When scandium niobium oxide (Sc₁₁Nb₃O₂₄) in P1 is calculated with r2SCAN, the centre wavenumber of the strongest Raman band is 753 cm-1, the percent of the area under the Raman spectrum due to the strongest band is 5, the Raman efficiency of the strongest peak is 53 ×10⁻⁹ per cm per sr, the summed Raman efficiency ΣS_i (all peaks) is 1100 ×10⁻⁹ per cm per sr and the mean optical dielectric constant is 4.84.